When Bi2Pb2STe4 [R3m] is calculated with r²SCAN+rVV10, the average electron effective mass is 0.37 mₑ.
We ran SCAN on PbOsTaLi [F-43m] (remark: doubtful) and found that its average electron effective mass is 0.49 mₑ.
When Ti2Ag4SeSTe4 [Cm] is calculated with r2SCAN, the average electron effective mass is 0.64 mₑ.
We ran r2SCAN on Sn2RbCsF6 [Amm2] (remark: doubtful) and found that its average electron effective mass is 1.33 mₑ.
We ran r²SCAN+D3(BJ) on ThZnBr6 [C2/m] and found that its average electron effective mass is 0.65 mₑ.
We ran r2SCAN on ZnCd2MgSe4 [R3m] and found that its average electron effective mass is 0.13 mₑ.
When Mg2Pb2S3Se [Pmm2] is calculated with r2SCAN, the average electron effective mass is 0.47 mₑ.
When Na2LiSb [P63/mmc] is calculated with vdW-DF-cx, the average electron effective mass is 0.12 mₑ.
We ran SOGGA11 on AuInSc2O6 [P-1] and found that its average electron effective mass is 2.54 mₑ.
When PbSrBa2S4 [P2/m] is calculated with vdW-DF3-opt1 (remark: doubtful), the average electron effective mass is 0.47 mₑ.
When ordered CdCl1.5Br0.5 [Pmm2] is calculated with LDA, the average electron effective mass is 0.30 mₑ.
We ran TASK on IrKS2 [R-3m] and found that its average electron effective mass is 0.53 mₑ.
We ran WC on ScTlS2 [R-3m] and found that its average electron effective mass is 0.85 mₑ.
When Cu2SrGeS3Se [P1] is calculated with MS0, the average electron effective mass is 0.48 mₑ.
When Ta3NaK2O9 [P-3m1] is calculated with MN15-L, the average electron effective mass is 0.42 mₑ.
We ran LDA on OsCa2O6 [P-3] and found that its average electron effective mass is 1.10 mₑ.